* indium gallium zinc oxide [R3m], Si-for-In substitution (Si_In), ordered host, 1×10²⁰ defects per cm³ in charge state +1, at 300 K, within the RTA, excluding free-carrier scattering: PBEsol (partly with r2SCAN force constants) + T-matrix and Boltzmann transport (remark: the same calculation in r2SCAN missed its lab check on dopants that give free carriers; the defect's scattering is probably a little low; the real, disordered material conducts heat much less well) phonon mean free path at 50% cumulative thermal conductivity 200 nm